Computed values

Formula & System & Functional & Remark & Result \\
\hline
clean (110) facet of rutile-structured SnO2 & ligand transfer O* + CCl4 → O-CCl3* + Cl*, which hands Cl to a top Sn atom (originally bonded to 5 O), cell area 1.29 nm² & RPBE//r2SCAN+rVV10 & not checked against measurements; sensitive to the slab's thickness; the saddle covers only part of the step; the saddle may be that of another motion & activation barrier relative to the adsorbed state 0.32 eV; relative energy of the transition state, with the separated reactants as zero 0.68 eV; overall energy barrier (largest energy rise from any state to any later state) 0.68 eV \\
*SiClF3 → *SiClF2 + *F on the Ni/Si-terminated NiSi(111) facet & - & optB88-vdW//rev-vdW-DF2 & not checked against measurements & reaction energy E_rxn, non-interacting separate adsorbates -1.12 eV \\
gaseous B(NCO)3 & name: tris(isocyanato)borane & ωB97M-V without VV10//ωB97X-D3(BJ) & - & magnitude of the dipole moment 0.00 D \\
gas-phase dissociation InMe(OAc)⁺ → InMe + OAc⁺ (rearranged) & - & ωB97M-V//ωB97X-D3(BJ) & not checked against measurements & dissociation energy at 0 K 4.10 eV \\